Calculated properties

[DFT-PBEsol] NbIr3 (Pm-3m), +2.25% biaxial strain in the (001) plane (remark: without LO-TO splitting): highest-frequency Γ mode without LO–TO splitting = 164 cm-1
[DFT-r2SCAN] Mo3Au2 (I4/mmm) (remark: without LO-TO splitting): highest-frequency Γ mode without LO–TO splitting = 270 cm-1